Ca2Mn4N2AsP (space group Amm2) | PBEsol+DMFT (remark: not the ground state) | largest long-lived d-shell local moment in the paramagnetic state 1.359 μB | maximum equal-time d-shell moment 2.365 μB | quasiparticle mass enhancement 1/Z 2.698
CuRh2Pt (space group I4/mmm), in the IrRh2Pt lattice | DFT (r2SCAN) | e-ph resistivity at 300 K (I ∥ ab) 12.96 uOhm cm | c-axis ρe-ph at 300 K 34.55 uOhm cm | EPC constant λ 0.277 | electronic mean free path ℓ at 300 K 7.476 nm
Ta3MoW4 (space group Cmmm) | optB88-vdW | near-Fermi-level density of states (DOS, window half-width ≈ 0.2 eV) 0.476 states/eV per atom
ordered TiGe0.5Si1.5 (space group Pmm2) | DFT (r2SCAN) | mean atomic volume 14 Å³/atom